DFT results

| formula | symmetry | theory | calculated lowest direct band-gap energy E<sub>dir</sub> [eV] | shear modulus (VRH average) [GPa] | Young's modulus E in the Hill approximation [GPa] | elastic constant C<sub>11</sub> [GPa] | elastic constant C<sub>12</sub> [GPa] | elastic constant C<sub>13</sub> [GPa] |
|---|---|---|---|---|---|---|---|---|
| Sc<sub>2</sub>BeSiN<sub>4</sub> | I-42m, #121 | HSE06 hybrid DFT | 4.100 | 53.31 | 144.7 | 211.4 | 143.6 | 137.2 |